Within LAK on r²SCAN geometries, an O atom (bonded to 2 In and 2 Ga; 2.86 Å from the defect) at an O vacancy holding two H (charge +2; as one H on metal and a hydroxyl; the missing O was bonded to 2 In and 1 Zn; nearest metals In at 2.1 Å, In at 2.1 Å, Zn at 2.6 Å, Zn at 3.6 Å and Zn at 3.6 Å) in low-density amorphous InGaZnO₄ (5.53 g/cm³) (remark: such values missed their lab check; a learned potential made the glass; the sign means little, as η is near 1) is found to have a quadrupole coupling C_Q of ¹⁷O of 2.43 MHz.